When Y₂Ni₂Ga₃ (C2/m, #12) (shear strain of +1.5% between the [010] and [001] directions) is calculated with r²SCAN, the average DOS within approximately ±0.2 eV of the Fermi level is 0.681 states/eV per atom, the strain energy is 0.901 meV atom⁻¹ and the shear stress is 1.119 GPa.

When Sr₄Ag₃Ga (Pmm2, #25) (lattice fixed to that of Sr₄Zn₃Ga) is calculated with rVV10, the average DOS within approximately ±0.2 eV of the Fermi level is 0.741 states/eV per atom.

We ran HSE06+D3(BJ) on 1T-PtSe₂ (P3̄m1, #164) and found that its average DOS within approximately ±0.2 eV of the Fermi level is 0.069 states/eV per atom.

We ran r²SCAN on Co₄NiPt₄Cu (Cm, #8) (under 1.5 GPa pressure) and found that its average DOS within approximately ±0.2 eV of the Fermi level is 0.812 states/eV per atom, its spin polarization ratio near the Fermi energy is -60.42 % and its maximum spin magnetic moment on a single atom is 2.143 μ_B.